DFT results

| Compound | Symmetry | Case | Functional | Result |
|---|---|---|---|---|
| CoGe | P6/mmm | - | r²SCAN | minimum optical phonon frequency ω_min at the Γ point (imaginary modes negative) -126.5 1/cm |
| NbAs | I41md, no. 109 | [100]–[001] shear strain: +1.8% | PET-MAD-S 1.6 (machine-learned potential) | minimum optical phonon frequency ω_min at the Γ point (imaginary modes negative) 146.4 1/cm |
| ordered Sr1.5Ca0.5NBr | R-3m, no. 166 | - | SevenNet-0 (machine-learned potential) | minimum optical phonon frequency ω_min at the Γ point (imaginary modes negative) -49.42 1/cm |
| 1T-NbSe2 | P-3m1, no. 164 | - | LDA | minimum optical phonon frequency ω_min at the Γ point (imaginary modes negative) 154.0 1/cm |
| GeP | R3m, no. 160 | - | optB88-vdW | minimum optical phonon frequency ω_min at the Γ point (imaginary modes negative) 68.34 1/cm |
| RbGeP | R3m, no. 160 | - | PET-OMAD-S (machine-learned potential) | minimum optical phonon frequency ω_min at the Γ point (imaginary modes negative) 73.52 1/cm |
| Sr2PI | P-3m1 | - | PET-OMat-S (machine-learned potential) | minimum optical phonon frequency ω_min at the Γ point (imaginary modes negative) 28.90 1/cm; directionally averaged lattice thermal conductivity κ_L at 300 K 1.007 W m⁻¹ K⁻¹; κ_L (⊥ c, 300 K) 1.188 W m⁻¹ K⁻¹; κ_L,c(300 K) 0.644 W m⁻¹ K⁻¹; average lattice thermal conductivity of the isotopically pure crystal at 300 K 1.007 W m⁻¹ K⁻¹ |
| Y3RuAu2 | P4/mmm, no. 123 | - | PBEsol | minimum optical phonon frequency ω_min at the Γ point (imaginary modes negative) 49.48 1/cm; e-ph resistivity at 300 K (I ∥ ab) 19.48 μΩ-cm; c-axis ρ_e-ph at 300 K 17.26 μΩ-cm; electron-phonon coupling strength λ 0.348; electronic mean free path at T = 300 K 7.460 nm |
| Ti3N | Cmmm, no. 65 | - | optPBE-vdW | minimum optical phonon frequency ω_min at the Γ point (imaginary modes negative) 167.4 1/cm |
| Ga2S2Te | Cc, no. 9 | - | r²SCAN | minimum optical phonon frequency ω_min at the Γ point (imaginary modes negative) 55.64 1/cm |
| ordered Cd0.25Zn0.75O | P-4m2, no. 115 | - | r²SCAN | minimum optical phonon frequency ω_min at the Γ point (imaginary modes negative) 64.31 1/cm |
| RaP2O6 | P-31m, no. 162 | same cell size and shape as RaAs2O6 | PBEsol | minimum optical phonon frequency ω_min at the Γ point (imaginary modes negative) 76.88 1/cm; direction-averaged optical dielectric constant 3.447; zero-frequency electronic refractive index (directional average) 1.857; birefringence n_∥ − n_⊥ relative to the optic axis -0.105 |
| BaSi2 | P4332, no. 212 | under biaxial strain of +2% in the (111) plane, other dimensions fixed | PBEsol | minimum optical phonon frequency ω_min at the Γ point (imaginary modes negative) 51.85 1/cm |
| ordered Cd0.2Hg0.8Se0.4Te0.6 | I-4m2, no. 119 | - | Stillinger-Weber (force field) | minimum optical phonon frequency ω_min at the Γ point (imaginary modes negative) 31.93 1/cm |
| HfMoGe | Pnma, no. 62 | under biaxial strain of +0.5% in the (010) plane | SevenNet-0 (machine-learned potential) | minimum optical phonon frequency ω_min at the Γ point (imaginary modes negative) 58.30 1/cm |
| CO | Pnma | - | HSE06+D3 | minimum optical phonon frequency ω_min at the Γ point (imaginary modes negative) 34.69 1/cm |